Sr3YAlNb4SiO14 [P21] by r2SCAN => bulk modulus B 126 GPa
Al3 O6 V1 [P1] by r2SCAN+U => maximum local magnetic moment 1.50 Bohr magnetons, μ0M 0.00 T, E(lowest non-FM order) − E(FM) -11 meV per magnetic atom
Cd2 Hg2 Se1 Te3 [Pmm2], (001) face by r2SCAN+rVV10 => surface formation energy 0.24 J m-2
Cl1 O3 Sn2 Y1 [P4/nmm] by r2SCAN+rVV10 => bulk modulus B 52 GPa
Cr1 Li1 O4 Si1 [Imma] by r2SCAN+U => bulk modulus B 195 GPa
B2 Na2 O5 Zn1 [P-1] by HSE06 => calculated energy band gap 5.44 eV
TaNbS4 [P-6m2] by r2SCAN+rVV10 => modulus of rigidity 32 GPa, E-modulus 81 GPa
Cs4Cd6OS7 [P1] by r2SCANh => atomic volume 28.9 Å3/atom
As2 Cs1 Ru4 Ti2 [I4/mmm] by r2SCAN => heat of formation -0.51 eV/atom
chalcopyrite AgGaS2 [I-42d], (110) face by r2SCAN+rVV10 => surface formation energy 0.59 J m-2
Ca1 Cu2 Te2 [P-3m1] by r2SCAN+rVV10 => volumetric mass density 5.98 g/cm^3, energy relative to competing phases 87 meV atom⁻¹, cohesive energy Ec 3.81 eV/atom
Ca2 Ni1 Si3 [C222_1] by r2SCAN => mean E_vac for a set of vacancies 1.77 eV